Calculations on the hafnium chromium phosphide HfCrP (P-62m, #189) with MACE-MPA-0 (machine-learned potential) yield a bulk modulus of 194 GPa.

Calculations on a Tl_In center in Mg-In-Ga compound MgIn2Ga2 (P4/mbm, #127) (substituted fraction x = 1/12) with r²SCAN yield a lattice constant a of 7.242 Å, a lattice constant c of 4.239 Å, a mean distance from the doped site to its 6 nearest neighbours of 3.142 Å and a change in volume per atom of 0.737 %.

Calculations on a neutral Zr vacancy (site 3 of 3) in HfZr3S4Se4 (P1) (24-atom cell, from the pure elements) with r2SCAN+D3(BJ) yield a defect formation energy of 7.29 eV.

With r²SCAN, we obtain for a Sc_Ta center in Ti-Ta-Ru-Al compound Ti2TaRuAl4 (Pmm2, #25) (substituted fraction x = 1/4) a lattice constant a of 3.901 Å, a lattice constant b of 3.981 Å, a lattice constant c of 8.087 Å, a mean distance from the doped site to its 12 nearest neighbours of 2.856 Å and a change in volume per atom of 0.749 %.

With r²SCAN, we obtain for SnP2O6F2 (P-3) a mean electron mass of 0.74 electron masses.

With r²SCAN, we obtain for the hafnium titanium telluride HfTiTe2 (P-62m, #189) a density of states within about 0.4 eV of the Fermi level of 0.353 states/eV per atom and an energy of mixing from TiTe and HfTe in the P-6m2 structure of 14.17 meV/atom.

With HSE06, we obtain for a Pt_Li center in sodium lithium ruthenium oxide Na2Li2RuO4 (C2/m, #12) (substituted fraction x = 1/6) (remark: not the ground state) a calculated gap between filled and empty levels of 0.922 eV, a net spin moment of the cell of 7 μB and a largest spin moment on one atom of 1.594 μB.

With r2SCAN+SOC, we obtain for a (001) slab of niobium nitride Nb3N (Pnma, #62) (8.1 Å thin film) a surface energy of 2.69 J/m².

Calculations on a Sb_Al center in gamma′-Ni3Al (Pm-3m, #221) (substituted fraction x = 1/8) with PBEsol (remark: doubtful: the average over energy may be far from the value at the Fermi level itself, and can even change the other way) yield a spin polarisation near the Fermi level of -18.78 %.

With r²SCAN, we obtain for a (10-10) slab of barium hafnium sulfide BaHfS3 (R-3c, #167) (4.1 Å thin film) an electron affinity of 3.51 eV.

With r²SCAN, we obtain for Ir4Ni5 (I4/mmm) a lattice constant a of 7.805 Å, a lattice constant c of 3.621 Å, a density of 15.99 g/cm³, a mean distance to the nearest neighbour of 2.575 Å and a shortest distance between two atoms of 2.573 Å.

Calculations on CdHg3S2Te2 (Amm2, #38) with r²SCAN yield a lattice constant a of 4.435 Å, a lattice constant b of 8.863 Å, a lattice constant c of 12.43 Å, a density of 7.023 g/cm³, a mean distance to the nearest neighbour of 2.654 Å and a mean distance from Te to its 4 nearest neighbours of 2.809 Å.

With r²SCAN, we obtain for Al substituting for Sn in Sr4HgSn2 (R-3m) (1 in 8) a lattice constant a of 5.677 Å, a lattice constant c of 27.80 Å, a mean distance from the doped site to its 8 nearest neighbours of 3.493 Å and a change in volume per atom of -0.169 %.

With vdW-DF-cx, we obtain for the (0001) surface of In2Sn7 (P-31m) (8.6 Å film) a density of states within about 0.2 eV of the Fermi level of 0.477 states/eV per atom.

Calculations on a Mn_Cu center (site 4 of 4) in Pt-Cu-Al compound Pt3Cu4Al (R3m, #160) (25% Mn doping) with rMS-RPBEl yield a density of states within about 0.4 eV of the Fermi level of 0.584 states/eV per atom, a spin polarisation near the Fermi level of -0.43 %, a net spin moment of the cell of 4.053 μB and a largest spin moment on one atom of 3.680 μB.

With HSE06, we obtain for a (311) slab of Po (Pm-3m, #221) (8.0 Å thin film) (remark: doubtful: it includes the strain energy of another functional's geometry) a surface energy of 0.18 J/m².